Simulation summary

OsFeO<sub>4</sub> [C2/m, monoclinic] | r2SCAN+U | bulk elastic modulus 210 GPa